Calculated properties

[PBEsol ΔSCF on r2SCAN geometries] zinc-blende GaAs (F-43m), interstitial W, charge 0, atom: As with 4 Ga at 2.44 to 2.50 Å and 1 W at 2.85 Å, 2.9 Å from the defect (remark: such values missed their lab check; one k-point can split like atoms by about 0.3 eV): As 3d core-electron binding energy shift (ΔCEBE) relative to the pristine lattice = -0.05 eV